Within r2SCAN, La2YRhO6 [R-3] is found to have a total magnetic moment per atom of 0.0 μB per atom.

Within r2SCAN+U, the (001) manganese(II) tellurite surface [Pnma] is found to have an ionization potential of 5.5 eV.